r²SCAN gives a (11-20)-oriented surface of Ga2In3As2Sb3 in R3m, rhombohedral (6.6-Å-thick slab) a calculated band gap of 0.49 eV.

r²SCAN+SOC gives In2Te in Cmcm, orthorhombic a density of states within about 0.2 eV of the Fermi level of 0.353 states/eV per atom.

MACE-MPA-0 (machine-learned potential) predicts that Zn4Sc5La in P4/mmm, tetragonal has a formation energy of -0.28 eV per atom.

GGA-PBEsol predicts that a (11-20)-oriented surface of Bi2UO6 in P-3m1, trigonal (7.8-Å-thick slab) has an electron affinity of 3.85 eV.

DFT-LDA predicts that a neutral Ca vacancy in Ca2MgCu2 in P-3m1 (30-atom cell, from the pure elements) (remark: doubtful: it includes the strain energy of another functional's geometry) has a formation energy of 1.87 eV.

r²SCAN gives Mo3VHf2Si3 in Amm2, orthorhombic a density of states within about 0.4 eV of the Fermi level of 0.771 states/eV per atom and an energy of mixing from HfMoSi and VMoSi in the P-62m structure of 26.25 meV/atom.

r²SCAN+rVV10+SOC predicts that Pb_{In} (next to 4 Ca, 2 Ga and 6 In) in GaIn5Ca2 in I4/mmm, tetragonal (1-in-20 replacement) has a density of states within about 0.4 eV of the Fermi level of 0.461 states/eV per atom.

r²SCAN gives Se_{S}^{0} in Ba4SSe3 in R-3m, rhombohedral (32 atoms/cell) a mean outward shift of the defect site's first shell of neighbours of 0.045 Å and a largest shift of a host atom of 0.046 Å.